DFT results

* Ba5 Cl1 O15 Re3 [P63cm]: r2SCAN atomic volume 16.9 Å3/atom
* As1 Ca1 Mg1 Sb1 Sr1 [Cmc21]: r²SCAN+SOC spin splitting ΔE_VB 0.00 meV, α (VB spin splitting) 0.15 eV Å, conduction-electron spin splitting 0.00 meV
* V2MoCr3 [Cmmm]: r2SCAN reflectivity (450 nm) 59 %, reflectivity (550 nm) 59 %, reflectivity (633 nm) 56 %, reflectivity (650 nm) 56 %
* C3 Ga3 Mn4 Zr2 [C2/c]: r2SCAN density of states at the Fermi energy 0.34 per eV per atom
* Ba1 Hf1 S6 U1 [P-31c]: r²SCAN+rVV10 hole effective mass in the ab plane 1.3 m0, hole effective mass along the c axis 2.5 m0
* Na3 Pa1 S6 Sr2 [C2/m]: r²SCAN+rVV10 computed minimum direct band gap 2.30 eV, computed E_g (with SOC) 2.20 eV
* Li7 Nb8 O24 [P1]: r2SCAN C44 63.8 GPa, C55 68.9 GPa, C66 72.2 GPa, C14 4.6 GPa, C15 -3.6 GPa, C16 -7.5 GPa
* Pd4 Rh1 Y5 [P4/mmm]: r2SCAN ρ × λ (worst axis) 16.3 ×10⁻¹⁶ Ω m²